Simulation summary

1. Lu2Sc4SiS5 (Cmcm, #63), (310) face: r2SCAN surface energy γ 1.00 J/m2
2. ScBeSi (P63/mmc, #194), (10-12) face: r2SCAN surface energy γ 1.66 J/m2
3. Ti2MoC2 (C2/m, #12), (101) face: r2SCAN surface energy γ 2.19 J/m2
4. Ba2Sc2O5 (P4/mmm), (101) surface: r2SCAN surface energy γ 0.84 J/m2
5. AcHgIn (P63mc, #186), (20-23) face: r²SCAN+rVV10 surface energy γ 1.07 J/m2
6. Ti3Ru3AsP2 (Cm, #8), (11-1) face: r²SCAN+rVV10 surface energy γ 1.83 J/m2
7. Ti2Tc2C3 (C2/m, #12), (31-1) face: r2SCAN surface energy γ 1.78 J/m2
8. Tl2InTaS2 (R3m), (0001) surface: r²SCAN+rVV10 surface energy γ 0.40 J/m2
9. Rb2Na2Sn2Sb2BrCl (P-3m1, #164), (10-10) face: r²SCAN+rVV10 surface energy γ 0.47 J/m2
10. U4WMo (P6/mmm, #191), (10-13) face: LDA surface energy γ 2.63 J/m2
11. InAl4N5 (P21, #4), (101) face: r²SCAN+rVV10 surface energy γ 2.40 J/m2
12. BiSnSbO6 (P312, #149), (0001) face, alternative termination: r2SCAN (remark: may be polar) surface energy γ 2.24 J/m2
13. FeCoNi2 (I4/mmm, #139), (111) face: r2SCAN surface energy γ 2.59 J/m2
14. Cr3Re2C4 (R3m, #160), (01-12) face, nonmagnetic calculation: PBEsol surface energy γ 3.62 J/m2
15. CdZnP4 (C2221), (111) surface: r2SCAN surface energy γ 0.68 J/m2
16. In4GeTe5 (I4/m, #87), (001) face: r²SCAN+rVV10 surface energy γ 0.39 J/m2